Calculated properties

According to r²SCAN, a (310) slab of K₃O(NO₂) (No. 108) (O termination above half a plane of N and K, from the bulk band edges) has a conduction band minimum below the vacuum level of 2.29 eV. At the HSE06 level, the (12-1) surface of Mn2O(BO3) (P21/c) (ending in O over O, O and 2 O, from the bulk band edges) shows a conduction band minimum below the vacuum level of 3.38 eV. According to r²SCAN, Hf₂N₂S(011̄1) (No. 164) (N termination above Hf, from the bulk band edges) has a conduction band minimum below the vacuum level of 4.04 eV. According to r2SCAN+rVV10, C₇H₇NO₅U(001) (No. 2) (2 H termination above H, from the bulk band edges) has a conduction band minimum below the vacuum level of 3.69 eV. According to r²SCAN, the (101) surface of TiO(SO4) (Pnma) (ending in O over 2 O and S, from the bulk band edges) has a conduction band minimum below the vacuum level of 6.39 eV. At the r2SCAN+rVV10 level, CuSiF₆·4H₂O(111) (No. 14) (F termination above 2 H, from the bulk band edges) shows a conduction band minimum below the vacuum level of 5.03 eV. According to r²SCAN, the (001) surface of Ba6Si2O (P21/c) (ending in 2 Ba over Ba, from the bulk band edges) has a conduction band minimum below the vacuum level of 2.10 eV. At the HSE06 level, the (001) surface of AgCuInGaTe4 (I-4) (ending in half a plane of Te over CuIn, from the bulk band edges) shows a conduction band minimum below the vacuum level of 3.66 eV. According to HSE06, alpha-yttrium sulfide fluoride(100) (YSF termination above YSF, from the bulk band edges) has a conduction band minimum below the vacuum level of 3.90 eV. According to HSE06, RbUO₃Cl(001) (No. 11) (Cl termination above RbO, from the bulk band edges) has a conduction band minimum below the vacuum level of 4.18 eV. At the r²SCAN level, the (001) surface of Y3TaO7 (Cmcm) (ending in 2 O over YTa, from the bulk band edges) shows a conduction band minimum below the vacuum level of 1.98 eV. At the HSE06 level, cubic mercury(II) fluoride(110) (half a plane of HgF₂ termination above HgF₂, from the bulk band edges) shows a conduction band minimum below the vacuum level of 5.85 eV. At the HSE06 level, the (010) surface of Mg3V2O8 (Cmce) (ending in half a plane of MgO2 over VO2, from the bulk band edges) shows a conduction band minimum below the vacuum level of 4.60 eV. According to HSE06, monoclinic silver antimony sulfide(312̄) (No. 15) (3 S termination above S, from the bulk band edges) has a conduction band minimum below the vacuum level of 3.85 eV. At the r2SCAN+rVV10 level, ordered SrTe₀.₂Se₀.₈(110) (No. 87) (SrSe termination above SrSe and SrSe, from the bulk band edges) shows a conduction band minimum below the vacuum level of 2.24 eV. At the r²SCAN level, AgCuHgSiSe₄(101) (No. 82) (half a plane of Hg termination above Se, from the bulk band edges) shows a conduction band minimum below the vacuum level of 4.90 eV.